Simulation summary

When near-interface V_O for SiO₂ on the polar c-plane faces of 4H-SiC (5.0 Å into the amorphous SiO₂ from interface 1, the Si face (0001) of 4H-SiC against SiO₂) is calculated with r²SCAN (remark: one site in one model; a metastable level in HSE06; the same calculation in HSE06 missed its lab check), the (+2/+1) charge transition level above the VBM of 4H-SiC is 0.03 eV.